| Formula | Space group | Theory | Result |
|---|---|---|---|
| FeLaO2S | No. 123 | RPBE | density of states within about 0.2 eV of the Fermi level 0.525 states/eV per atom; spin polarisation near the Fermi level -55.95 %; largest spin moment on one atom 3.010 μB |
| AlHf4N3 | No. 194 | DFT-PBEsol | volume 13.3 Å³ per atom |